With r2SCAN+D3(BJ), we obtain for a (11-20)-oriented hexagonal Zr4GeC2As surface [P-6m2] (film thickness 5.0 Å) a surface formation energy of 2.31 J m-2.

With SevenNet-0 (machine-learned potential), we obtain for a (11-20)-oriented rhombohedral RuNiCu2 surface [R3m] (film thickness 6.4 Å) a surface formation energy of 1.85 J m-2.

Calculations on a zinc atom occupying a magnesium lattice site (13-fold site) in monoclinic Mg6RhAg [C2/m] (sublattice concentration 1/24) with DFT (r2SCAN) yield an energy of substitution of 0.17 eV.

Calculations on a sheet of CoTeMoO6 with r2SCAN+rVV10 yield a CBM depth below vacuum of 4.84 eV.

With PET-OMat-S (machine-learned potential), we obtain for a (001)-oriented tetragonal SrNi4P2 surface [P4_2/mnm] (film thickness 3.5 Å) a surface formation energy of 1.02 J m-2.

With DFT-PBEsol, we obtain for a bismuth atom occupying an antimony lattice site in trigonal BaLaPd2Sb2 [P-3m1] (sublattice concentration 1/8) an energy of substitution of 0.59 eV.

With r2SCAN+SOC, we obtain for a (11-20)-oriented hexagonal Hf4C2AsS surface [P-6m2] (film thickness 8.4 Å) (remark: doubtful: it includes the strain energy of another functional's geometry) a surface formation energy of 2.32 J m-2.

With DFT (r2SCAN), we obtain for Ba8RhAu4 [R-3m] a density of states within about 0.4 eV of the Fermi energy of 0.717 states/eV per atom.